When an O atom (bonded to 1 In, 1 Ga and 1 Zn; 2.96 Å from the defect) at an O vacancy (charge +2; the missing O was bonded to 1 Ga and 3 Zn; nearest metals Zn at 2.0 Å, Zn at 2.5 Å, Zn at 2.8 Å, Zn at 2.8 Å and Ga at 3.0 Å) in amorphous In-Ga-Zn oxide (In:Ga:Zn = 1:3:6) is calculated with r2SCAN meta-GGA (remark: not checked against measurements; a learned potential made the glass; includes a lasting rearrangement of the glass; without the cell's charged background, about 0.2 eV higher per unit of positive charge; with the core hole its sign may differ), the initial-state O 1s core-level shift (CLS) from the mean O binding energy in the defect-free film is -0.20 eV and the initial-state O 1s core-level shift (CLS) from the same atom's binding energy in the pristine structure is -0.11 eV. We ran r2SCAN meta-GGA on an O atom (bonded to 3 Ga; 3.11 Å from the defect) at an O vacancy holding two H (charge 0; as two H on metals; the missing O was bonded to 2 Ga and 1 Zn; nearest metals Ga at 1.8 Å, Ga at 1.9 Å, Zn at 2.4 Å, Zn at 2.6 Å and Ga at 3.4 Å) in amorphous gallium-zinc oxide (1:1 Ga:Zn) (remark: not checked against measurements; a learned potential made the glass; includes a lasting rearrangement of the glass; with the core hole its sign may differ) and found that its initial-state O 1s core-level shift (CLS) from the mean O binding energy in the defect-free film is 0.28 eV and its initial-state O 1s core-level shift (CLS) from the same atom's binding energy in the pristine structure is 0.01 eV.